We ran r²SCAN+rVV10 on SiF4 adsorbed on the clean Mo(110) surface (molecular adsorption, coverage 0.89 nm⁻²) (remark: at best metastable, as a reacted form is lower in r2SCAN+rVV10) and found that its shortest F-Mo bond length between adsorbate and surface is 2.19 Å and its largest Δr(Si–F) upon adsorption is 0.176 Å.